First-principles data

diamond cubic Si (space group Fd-3m), Zn on Si's site next to interstitial Ni, charge -1, spin 1/2, about Cs symmetry, nucleus: Zn with 4 Si at 2.31 to 2.52 Å and 1 Ni at 2.38 Å, part of the defect, 2.38 Å from the atom with the most spin
functional: DD-PBE0 on HSE06 geometries
quadrupole coupling eQVzz/h of ⁶⁷Zn: 33.7 MHz
net spin on the atom (in its Voronoi cell): 0.093 electrons

beta-Ga2O3 (space group C2/m), Zn on Ga's site next to Zr on Ga's site, charge +1, spin 1/2, on the Ga site with 4 O at a mean 1.84 Å and the Ga site with 6 O at a mean 2.00 Å, about C1 symmetry, nucleus: Zn with 4 O at 1.90 to 1.98 Å, part of the defect, 1.98 Å from the atom with the most spin
functional: r2SCAN on HSE06 geometries
quadrupole coupling eQVzz/h of ⁶⁷Zn: 19.8 MHz
net spin on the atom (in its Voronoi cell): 0.009 electrons